First-principles data

[DFT (r2SCAN)] Ba4Ta2O9 [P63/m], -1.2% uniaxial strain along [1-100]: total energy per atom referenced to zero strain = 0.734 meV per atom, longitudinal stress in uniaxial tension (+) or compression (−) = -1.142 GPa
[DFT-PBEsol] Gd2Rh3Al [R-3m], at 5 GPa: relative volume change = -3.257 %
[HSEsol] CuFe4Sc5 [P4/mmm]: net magnetization = 0.42 μB per atom
[DFT-PBEsol] Sn2Cd4SeTe5 [P3m1]: ΔHf = -0.31 eV atom⁻¹
[DFT-PBEsol] Ti2SrPbO6 [P4/mmm]: volume = 11.9 Å³ per atom
[DFT (LDA)] Sn7Ge7Si2 [P3m1], under biaxial strain of -2% in the (10-10) plane: computed electronic band gap = 0.00 eV
[SevenNet-l3i5 (machine-learned potential)] Zr3TiBi4 [P3m1] (remark: without LO-TO splitting): ω_max(Γ) = 204 cm-1
[PET-OMat-S (machine-learned potential)] ZnTi2N MAX phase: volume = 13.3 Å³ per atom
[PBE0-1/3] Hg2Cd2SeTe3 [P3m1]: computed electronic band gap = 1.09 eV
[r2SCAN+rVV10] rock-salt GaN [Fm-3m], under biaxial strain of -1.5% in the (110) plane: total energy per atom referenced to zero strain = 7.838 meV per atom, average in-plane normal stress (+ tensile, − compressive) = -9.189 GPa
[DFT (r2SCAN)] Bi3Sc4Se [Pm-3m], Immm site ordering, fraction of unlike pairs = 50%: calculated density = 7.157 g/cm3, average nearest-neighbor distance = 2.951 Å, cell length a = 5.901 Å
[DFT (LDA)] W2TaHfGe2 [P4mm]: D(E) averaged from about 0.2 eV below to about 0.2 eV above EF = 0.656 states/eV per atom